Calculated properties

## gaseous RhF3, name: rhodium trifluoride
B2GP-PLYP-D3(BJ)//ωB97X-D3(BJ) results
remark: not checked against measurements; a ground state's spin is unsure
adiabatic ionization energy (AIE): 11.42 eV
adiabatic electron affinity (AEA): 3.53 eV

## gaseous SiBr2I2, name: dibromodiiodosilane
CCSD(T)//ωB97X-D3(BJ) results
remark: not checked against measurements
adiabatic IP (cation undergoes rearrangement): 9.36 eV
EA_vert: 0.44 eV
adiabatic electron affinity (AEA): 1.58 eV
first VDE of the corresponding monoanion: 2.63 eV

## gaseous Hf(OMe), name: methoxohafnium
CCSD(T)//ωB97X-D3(BJ) results
remark: not checked against measurements; spin-contaminated
adiabatic ionization energy (AIE): 6.15 eV

## gaseous CHFI, name: fluoroiodomethyl radical
B2GP-PLYP-D3(BJ)//ωB97X-D3(BJ) results
adiabatic ionization energy (AIE): 8.07 eV

## gaseous Zn(CH2SiMe3)Cl, name: chloro(trimethylsilylmethyl)zinc
r2SCAN-D4//ωB97X-D3(BJ) results
remark: not checked against measurements
adiabatic ionization energy (AIE): 8.87 eV
adiabatic electron affinity (AEA): 0.46 eV
first VDE of the corresponding monoanion: 1.52 eV

## gaseous HfF4(CO), name: carbonyltetrafluorohafnium
ωB97M-V//ωB97X-D3(BJ) results
remark: not checked against measurements; DFT may falsely share the charge between the ion's pieces
adiabatic ionisation energy (cation relaxes to weakly associated fragments): 12.44 eV

## gaseous InCl2(OSiH3), name: dichloro(siloxo)indium
ωB97M-V//ωB97X-D3(BJ) results
remark: not checked against measurements; the ion is at best metastable
adiabatic ionization energy (AIE): 10.04 eV

## gaseous Sn, name: tin atom
ωB97M-V//ωB97X-D3(BJ) results
remark: not checked against measurements; an atom's spin-orbit lowering may be too small
adiabatic ionization energy (AIE): 7.04 eV

## gaseous Ni(acac)2, name: bis(acetylacetonato)nickel
ωB97M-V//ωB97X-D3(BJ) results
remark: not checked against measurements; a ground state's spin is unsure; spin-contaminated
adiabatic ionization energy (AIE): 7.85 eV

## gaseous GaCl2(NC4H8), name: dichloro(pyrrolidino)gallium
PBE0-D3(BJ)//ωB97X-D3(BJ) results
remark: not checked against measurements
adiabatic ionization energy (AIE): 7.89 eV
adiabatic electron affinity (AEA): 1.23 eV
first VDE of the corresponding monoanion: 2.31 eV

## gaseous ScCl(OMe), name: chloro(methoxo)scandium
ωB97M-V//ωB97X-D3(BJ) results
remark: not checked against measurements
adiabatic ionization energy (AIE): 6.36 eV

## gaseous ZrCl3(NMe3), name: trichloro(trimethylamine)zirconium
ωB97M-V//ωB97X-D3(BJ) results
remark: not checked against measurements
adiabatic ionization energy (AIE): 5.84 eV